HSE12s gives a neutral Y-on-In antisite in Y3InN2 [P63/mmc] (36-atom cell) a density of states within about 0.4 eV of the Fermi energy of 0.417 states/eV per atom. HISS predicts that the (101) tetragonal Nb2VSi2 surface [P4/mbm] (12.4 Å film) (remark: doubtful: it includes the strain energy of another functional's geometry) has a surface energy per unit area of 2.83 J/m2. r2SCAN+D3(BJ) gives the point defect W_Ge in tetragonal GeS2 [P4_2/nmc] (1 in 8) a substitution energy E_sub of 0.55 eV. HSE12s predicts that orthorhombic MgHg2SSe2 [Cmc2_1] has a theoretical smallest valence-to-conduction band gap at the same k-point of 1.349 eV. DFT (LDA) predicts that the point defect V_Hf^0 (next to 6 N) in trigonal Hf8C3N3S2 [P-3m1] (48-atom cell) has a density of states within about 0.4 eV of the Fermi energy of 0.250 states/eV per atom. TM gives the (11-20) hexagonal BaCuSi surface [P-6m2] (6.2 Å film) a density of states within about 0.2 eV of the Fermi energy of 0.674 states/eV per atom. PBEsol+DMFT gives In substituting for Co in CsCl-type CoSi [Pm-3m] (1 in 16) a largest long-lived d-shell local moment in the paramagnetic state of 0.255 μ_B and an instantaneous d-shell moment (maximum over sites) of 1.334 μ_B. DFT-PBEsol gives tetragonal LiLuS2 [I4_1/amd] a bulk modulus K of 62 GPa.